Calculated properties

formula	symmetry	system	theory	density of states within about 0.2 eV of the Fermi level [states/eV per atom]	energy relative to the unstrained cell [meV/atom]	uniaxial stress, positive in tension [GPa]
orthorhombic Mg₂AlSi₂	Immm, No. 71	uniaxial strain ∥ [010]: +1.6%, transverse dimensions constant	r²SCAN	0.325	2.802	2.750